First-principles data

Compound & Space group & Theory & Result & measured \\
\hline
K2VSe3 & P-1 & r2SCAN+rVV10 & largest spin magnetic moment in an atom-centered sphere 0.50 μB & - \\
MoK$_2$CsS$_4$ & Fmm2, #42 & r2SCAN+rVV10 & largest spin magnetic moment in an atom-centered sphere 0.54 μB & - \\
Mn$_3$Fe$_2$SbP$_6$O$_{24}$ & P1, #1 & r2SCAN+U & largest spin magnetic moment in an atom-centered sphere 3.46 μB & - \\
AlNb$_4$Ti$_4$ & Fmmm, #69 & r²SCAN & largest spin magnetic moment in an atom-centered sphere 0.91 μB & - \\
CeCu2Ge2 & I4/mmm & r²SCAN & largest spin magnetic moment in an atom-centered sphere 0.89 μB & ordered moment 0.74 μB (ThCr2Si2 type, for Ce, incommensurate modulated order, neutron powder diffraction) \\
V$_2$PaGaO$_8$ & Cmmm, #65 & r²SCAN & largest spin magnetic moment in an atom-centered sphere 0.74 μB & - \\
K2PtCl6-type cesium hexachlorotechnetate(IV) & - & r2SCAN+rVV10 & largest spin magnetic moment in an atom-centered sphere 2.07 μB & - \\
ZrMn$_2$Te$_4$ & C2/m, #12 & r2SCAN+rVV10 & largest spin magnetic moment in an atom-centered sphere 4.27 μB & - \\
MoGd$_6$O$_{12}$ & R-3, #148 & r²SCAN & largest spin magnetic moment in an atom-centered sphere 6.83 μB & - \\
Al$_6$Mn$_6$Zr & Imm2, #44 & r²SCAN & largest spin magnetic moment in an atom-centered sphere 3.00 μB; ΔE (lowest non-altermagnetic order minus lowest altermagnetic order) -53 meV per magnetic atom & - \\
KMnPO$_4$ (potassium manganese(II) phosphate) & P-1, #2 & r2SCAN+U & largest spin magnetic moment in an atom-centered sphere 4.12 μB & - \\
MnMoP & P2$_1$/m, #11 & r²SCAN & largest spin magnetic moment in an atom-centered sphere 2.47 μB & - \\